Computed values

compound  symmetry  functional  magnetization M [μB/atom]
LaMg₁₂  I4/mmm  DFT-r2SCAN  0.00